First-principles data

[r²SCAN+rVV10 shifted to the HSE06 gap] C6H4Ag2N4 (P21/c): zero-frequency electronic refractive index = 2.05, electronic part of the relative permittivity (εel) = 4.21, index of refraction at 589 nm = 2.14, Δn (long-wavelength limit) = 0.335, birefringence at 589 nm = 0.373, constringence = 15
[r²SCAN+U shifted to the HSE06 gap] Zn9Mn3(PO4)8 (P-1): zero-frequency electronic refractive index = 1.65, electronic part of the relative permittivity (εel) = 2.71, index of refraction at 589 nm = 1.66, Δn (long-wavelength limit) = 0.034, birefringence at 589 nm = 0.036, constringence = 65